Simulation summary

crystal & space group & theory & remark & mixing energy relative to Sr$_2$AlNbO$_6$ and Ba$_2$AlNbO$_6$ in the Fm-3m structure [meV per atom] \\
\hline
Al1 Ba1 Nb1 O6 Sr1 & F-43m, #216 & PBEsol & doubtful: the cell and its end members may not have kept one structure & 8.195 \\